First-principles data

CaAgPb (space group No. 189)
functional: PET-OMAD, quasi-harmonic to first order (on a structure that the potential relaxed and DFT didn't)
mean linear thermal expansion at 300 K by a learned potential: 28.5 10⁻⁶/K
mean Grüneisen parameter at 300 K by a learned potential: 2.71
thermal expansion along a at 300 K by a learned potential: 9.3 10⁻⁶/K
thermal expansion along b at 300 K by a learned potential: 9.3 10⁻⁶/K
thermal expansion along c at 300 K by a learned potential: 66.9 10⁻⁶/K